{"formula": "the reaction ZrCp2Cl* → ZrCpCl* + (Cp)* on Si-terminated ZrSi2(021) (axes c < a < b)", "xc": "harmonic transition-state theory on rev-vdW-DF2", "remark": "this method missed its lab check on barriers; DFT didn't follow the whole path", "lg(k_fwd/s⁻¹) at 200 °C": 2.8, "lg(k_fwd/s⁻¹) at 300 °C": 4.7, "lg(k_fwd/s⁻¹) at 400 °C": 6.0, "common logarithm of the rate constant of the back reaction in s⁻¹ per site, at 300 °C and unit coverages": 0.0}
{"formula": "bare TiSi2 (001) substrate (C54 phase)", "case": "O atom (in C3CoO3; bonded to C, and to Ti of the surface; O-C 1.23 Å, O-surface Ti 2.11 Å) of reacted Co(CO)3(NO) (split into C3CoO3 (on Si and Ti), N (on Si and Ti) and O (on Si and Ti)), at a coverage of 0.64/nm²", "xc": "r²SCAN ΔSCF on r²SCAN+rVV10 geometries", "remark": "not checked against measurements; the thin slab distorts; the surface is metastable, as it has a lower form; other products may be lower", "BE(O 1s) + Φ(adsorbate-free surface) − BE(O 1s, O bonded to C in Co(CO)3(NO) gas) [eV]": -4.39, "O 1s BE shift, initial-state part (adsorbate-free surface WF added, reference: O bonded to C in gas-phase Co(CO)3(NO)) [eV]": -1.15, "electronic relaxation part of the work-function-corrected oxygen 1s XPS shift vs. O attached to C in Co(CO)3(NO) vapour (Φ of the adsorbate-free surface added) [eV]": -3.24}
{"formula": "slab of Pca2_1 Hf0.5Zr0.5O2(001) in contact on both sides with the Si face of short-circuited CoSi2(001) electrodes", "case": "8 cation planes thick, ordered alloy, fluorite-type CoSi2 strained to fit the film, abrupt single-domain model, polarization counted from cubic fluorite, with 1/2 F added for each outermost cation at its top interface", "xc": "r²SCAN+rVV10", "remark": "not checked against measurements; the electrode is strained by up to 5.1%; an electrode reconstructed", "average electron barrier of the two contacts, poled up minus poled down [eV]": -0.03, "energy difference between the two polarisation directions (upward minus downward) [J m⁻²]": 0.47, "V_top for equally stable P↑ and P↓ states (first order) [V]": -0.43}
{"formula": "α-cristobalite SiO2(101) with 4.9 single silanols per nm²", "case": "reaction O-B(OiPr)2* + H2O → O-B(OH)(OiPr)* + iPrOH (co-reactant's ligand exchange; following O-H* + B(OiPr)3 → O-B(OiPr)2* + iPrOH; the grafted B is bonded to one O of the surface), 1.63 nm² cell", "xc": "rev-vdW-DF2//r²SCAN+rVV10", "remark": "not checked against measurements", "energy of adsorption of the unreacted species (exothermic taken as negative) [eV]": -0.60, "ΔE from infinitely separated reactants to infinitely separated products [eV]": 0.56, "reaction energy from separated reactants to separated products at the most favorable site found [eV]": 0.17, "reaction energy from isolated reactants to adsorbed products (before desorption) [eV]": -0.34, "E_des of the gas-phase product [eV]": 0.90}
{"formula": "the gas-phase dissociative electron attachment e⁻ + Hf(NMe2)3(OAc) → Hf(NMe2)2(OAc)⁻ + NMe2", "xc": "ωB97M-V//ωB97X-D3(BJ)", "remark": "not checked against measurements", "thermochemical reaction threshold ΔE(0 K) [eV]": 3.90}
{"formula": "an O dangling bond (backed by one Si) with added H near the interface of SiO2 on Si(111)", "case": "4.2 Å into the amorphous SiO2 from interface 1", "xc": "hybrid DFT (HSE06)", "remark": "one site in one model; the defect moves or rebonds away from this site; its rebonding leaves an atom further out short of a bond; a lower structure may be missing; this method missed its lab check", "hydrogen binding energy (positive when bound, relative to the free atom) for a charge-conserving reaction at q = 0 [eV]": 2.73, "binding energy relative to an isolated H atom with the Fermi level at Si midgap (positive = bound) [eV]": 2.73, "hydrogen binding energy referenced to the free atom for a Fermi level at the silicon conduction band edge (positive when bound) [eV]": 2.73}
{"formula": "rearranged form of amorphous Al2O3 with F", "case": "recoil ejection of AlF from the surface, kick along the outward normal to the group AlF as a whole with ligands that it shared with its neighbours, which has 3 Al-O and 1 F-Al bonds to the surface and whose Al lies 2.74 Å below the highest atom, 1.11 nm² cell at 0 K", "xc": "RPBE on r²SCAN geometries", "remark": "not checked against measurements; a learned potential made the glass", "energy to remove a neutral AlF fragment to infinity without any relaxation [eV]": 11.25}
{"formula": "HfO2(-111) (monoclinic, clean surface)", "case": "Cl atom (in Cl3Si; bonded to Si, and to Hf of the surface; Cl-Si 2.15 Å, Cl-surface Hf 2.93 Å) of the adsorbed product of the step SiCl3* → SiCl2* + Cl* (earlier: Si2Cl6 dissociates at its bond to SiCl3; SiCl3 = trichlorosilyl), at a coverage of 0.76/nm²", "xc": "r²SCAN ΔSCF on r²SCAN+rVV10 geometries", "remark": "not checked against measurements; the product may have lower forms", "Cl 2p3/2 XPS chemical shift referenced to the Cl atom bonded to Si in the free Si2Cl6 molecule [eV]": -2.22, "initial-state contribution to the Cl 2p3/2 core-level shift relative to Cl bonded to Si in gas-phase Si2Cl6 [eV]": -0.81, "final-state contribution to the Cl 2p3/2 core-level shift relative to Cl bonded to Si in gas-phase Si2Cl6 [eV]": -1.41}